Calculated properties

## amorphous In-Ga oxide (In:Ga = 1:1), In atom (bonded to 5 O; 3.52 Å from the defect) at an O vacancy holding one H (charge -1; as H on metal; the missing O was bonded to 4 In; nearest metals In at 2.0 Å, In at 2.1 Å, In at 2.3 Å, In at 2.4 Å and In at 3.8 Å)
HSE06 on r2SCAN geometries results
remark: such values missed their lab check, which had only other elements; a learned potential made the glass; it may ionize in a larger cell; metals trap two of the electrons, and in HSE06 such forms are almost never as stable as charge +1
¹¹⁵In quadrupolar coupling constant C_Q: 171 MHz

## a-In-Ga-O (cation ratio In:Ga = 1:2), In atom (bonded to 6 O at 2.09 to 2.36 Å), pristine structure from quench run 8
r2SCAN with semicore states results
remark: such values missed their lab check, which had only other elements; a learned potential made the glass
¹¹⁵In quadrupolar coupling constant C_Q: -185 MHz

## a-InGaZnO (In:Ga:Zn = 4:1:1), In atom (bonded to 6 O at 2.08 to 2.29 Å), pristine structure from quench run 5
r2SCAN with semicore states results
remark: such values missed their lab check, which had only other elements; a learned potential made the glass
¹¹⁵In quadrupolar coupling constant C_Q: -127 MHz

## amorphous In-Ga oxide (In:Ga = 2:1), In atom (bonded to 6 O; to 7 O without the defect; 2.38 Å from the defect) at an O vacancy (charge 0; the missing O was bonded to 2 In and 2 Ga; nearest metals Ga at 1.6 Å, In at 2.1 Å, Ga at 2.2 Å, In at 2.4 Å and Ga at 3.4 Å)
r2SCAN results
remark: such values missed their lab check, which had only other elements; a learned potential made the glass; the structure isn't a minimum in HSE06
¹¹⁵In quadrupolar coupling constant C_Q: -277 MHz
η (EFG): 0.19

## a-InGaZnO4, In atom (with a share of the trapped electrons; neighbours O at 2.13, 2.20, 2.24, 2.25 and 2.36 Å; nearest metal Ga at 2.97 Å; 2.1 Å from the defect) at an O vacancy with one H 2.4 Å away (charge -1; as H on metal; the missing O was bonded to 3 In and 1 Ga; the metals nearest to the vacant site are Ga at 1.4 Å, In at 1.9 Å, In at 2.1 Å, In at 2.5 Å and Ga at 3.4 Å)
r2SCAN results
remark: such values missed their lab check, which had only other elements; a learned potential made the glass; it may ionize in a larger cell; metals trap two of the electrons, and in HSE06 such forms are almost never as stable as charge +1
¹¹⁵In quadrupolar coupling constant C_Q: 151 MHz
η (EFG): 0.67

## a-In-Zn-O (cation ratio In:Zn = 1:3), In atom (bonded to 5 O at 2.09 to 2.24 Å), pristine structure from quench run 7
r2SCAN with semicore states results
remark: such values missed their lab check, which had only other elements; a learned potential made the glass
¹¹⁵In quadrupolar coupling constant C_Q: 395 MHz

## a-InGaZnO (In:Ga:Zn = 2:3:1), In atom (bonded to 5 O; 3.43 Å from the defect) at interstitial H (charge -1; as a hydroxyl; nearest metals Ga at 2.5 Å, In at 2.7 Å, In at 2.8 Å, In at 3.0 Å and Ga at 3.0 Å)
LAK on r2SCAN geometries results
remark: such values missed their lab check, which had only other elements; a learned potential made the glass; it may ionize in a larger cell; metals trap two of the electrons, and in HSE06 such forms are almost never as stable as charge +1
¹¹⁵In quadrupolar coupling constant C_Q: -208 MHz

## amorphous In-Ga-Zn oxide (In:Ga:Zn = 10:1:1), In atom (bonded to 5 O; 3.56 Å from the defect) at an O vacancy holding one H (charge +1; as H on metal; the missing O was bonded to 3 In and 1 Ga; nearest metals Ga at 1.9 Å, In at 2.3 Å, In at 2.5 Å, In at 2.8 Å and In at 3.5 Å)
r2SCAN results
remark: such values missed their lab check, which had only other elements; a learned potential made the glass
¹¹⁵In quadrupolar coupling constant C_Q: -167 MHz
η (EFG): 0.75